crystal  space group  system  method  remark  result  experiment
ScTlTe3  Cmc21, #36  -  r2SCAN+D3(BJ)  -  density of states within about 0.2 eV of the Fermi level 0.065 states/eV per atom  -
La12CoAuIn4  P-62m, #189  -  PET-OMat-S (machine-learned potential)  -  lowest optical phonon at the zone centre (negative if imaginary) -32.53 cm⁻¹  -
NbMn3Te4  P-43m, #215  -  HSE06  doubtful: it includes the strain energy of another functional's geometry  formation energy -0.45 eV/atom  -
ZrN2O6F2  P-3m1  -  SevenNet-0+D3(BJ) (machine-learned potential)  -  volume 12.3 Å³/atom  -
SrAg3Al2  P6/mmm, #191  +3% uniaxial strain along [0001]  HSE06  -  volume 21.4 Å³/atom  -
TiNi5  Cmmm, #65  -  PET-OMat-S (machine-learned potential)  -  bulk modulus 193 GPa  -
MnZnB  Cmmm  -  r2SCAN+rVV10  -  density of states within about 0.2 eV of the Fermi level 0.388 states/eV per atom; spin polarisation near the Fermi level -21.93 %; largest spin moment on one atom 1.372 μB  -
WAu5  Cmmm, #65  -  TM  -  density of states within about 0.2 eV of the Fermi level 0.794 states/eV per atom  -
Ti5TaRu6  Cmmm, #65  -1% biaxial strain in the (100) plane  vdW-DF2  -  density of states within about 0.4 eV of the Fermi level 0.557 states/eV per atom  -
Ba2Ni4Zn3Ga  P-4m2, #115  -  r2SCAN  -  volume 18.9 Å³/atom  -
Sn4PbZnSe6  C2/m, #12  -  r2SCAN  -  onset of strong absorption (10 per μm) 1.288 eV; reflectance at 589 nm 53.14 %; refractive index at 589 nm 5.094; extinction coefficient at 589 nm 2.520; refractive index at 193 nm 0.956; extinction coefficient at 193 nm 1.571  -
Sc3CoPt2  P4/mmm, #123  -1.5% biaxial strain in the (001) plane  PBEsol  -  strain normal to the (001) plane 2.042 %  -
Ba3HfZr2As6  C2/m  -  HSE06  -  calculated band gap 0.00 eV  -
Zr2PdMn3Al2  P3m1, #156  +0.8% biaxial strain in the (10-10) plane  PBEsol  -  lattice constant c 8.225 Å; density 6.533 g/cm³; mean distance to the nearest neighbour 2.553 Å; shortest distance from Pd to its first shell of neighbours 2.543 Å; longest distance from Pd to its first shell of neighbours 2.870 Å; strain normal to the (10-10) plane -0.765 %  -
LaSc3Co4Ge2Si2  I4mm  -2% biaxial strain in the (001) plane  r2SCAN  -  volume 16.7 Å³/atom  -
In5As4Sb  R-3m, #166  -  GFN1-xTB (tight binding)  doubtful: it relaxed to a cell whose proportions differ from the given one's by over 8%  volume 20.0 Å³/atom  -
SrNiCl6  R-3, #148  -  LDA+U  -  electron effective mass 1.60 m_e  -
Sn2Ge2SeTe3  Pm, #6  +1.6% uniaxial strain along [010], other dimensions held  HSE06  -  calculated smallest direct gap 0.899 eV  -
TlTe  I4/mcm, #140  -  r2SCAN  -  density 8.017 g/cm³; mean distance to the nearest neighbour 3.096 Å; lattice constant a 8.629 Å; lattice constant c 7.387 Å; mean distance from the Te site to its 2 nearest neighbours 2.910 Å  TlTe (tetragonal, I4/mcm): density = 8.42 g/cm³
Ge3Si3C4  Imm2, #44  -  PET-OMat-S (machine-learned potential)  -  formation energy 0.33 eV/atom  -
C14H24N2NiO15P4  C2/c, #15  at 0.5 GPa  r2SCAN+rVV10  without LO-TO splitting  highest zone-center phonon 3422 cm-1  -
Ag2CuAsTe4  I-4  on the lattice of Ag2CuPTe4  EV93  -  density of states within about 0.2 eV of the Fermi level 0.191 states/eV per atom  -
Mg2Cu4SiGeS6Se2  Cm  at 15 GPa  LAK  -  calculated smallest direct gap 1.532 eV  -
Cs5CoSeO2  P4/mmm  -  PBEsol  -  lattice constant a 5.807 Å; lattice constant c 9.267 Å; density 4.434 g/cm³; mean distance to the nearest neighbour 2.626 Å  -
PbCN2  P63/mmc, #194  on the lattice of SnCN2  HSE06  -  calculated band gap 1.13 eV  -
NpNi2Ge2  I4/mmm, #139  -  HLE17  -  magnetic moment 0.00 μB/atom  -
PdCoNiAuIn6  Pm, #6  -3% biaxial strain in the (001) plane  r2SCAN  -  lattice constant a 5.331 Å; lattice constant b 4.367 Å; lattice constant c 8.081 Å; density 9.799 g/cm³; mean distance to the nearest neighbour 2.652 Å; shortest distance from In to its first shell of neighbours 2.632 Å  -
CoAg3Cu2  C2/m  spins parallel  PBEsol  -  lattice constant a 8.948 Å; lattice constant b 2.721 Å; lattice constant c 7.491 Å; density 10.12 g/cm³; mean distance to the nearest neighbour 2.568 Å  -
ZrWN2  P-6, #174  -1% biaxial strain in the (0001) plane  r2SCAN  -  lattice constant a 5.220 Å; lattice constant c 5.894 Å; density 10.85 g/cm³; mean distance to the nearest neighbour 2.092 Å; shortest distance from W to its first shell of neighbours 1.995 Å; longest distance from W to its first shell of neighbours 2.149 Å  -
TiMo  C2/m, #12  -  EAM (force field)  -  shear modulus (Hill average) 77.12 GPa; Young's modulus (Hill average) 199.0 GPa; Poisson's ratio (Hill average) 0.290; longitudinal speed of sound in a polycrystal 6.014 km/s; transverse speed of sound in a polycrystal 3.269 km/s; elastic Debye temperature 426.1 K  -
Pt4Au2Ag3  C2/m  -  EAM (force field)  -  bulk modulus 199 GPa  -
Ti3NbC3  Cmcm, #63  -  MACE-MPA-0 (machine-learned potential)  -  formation energy -0.76 eV/atom  -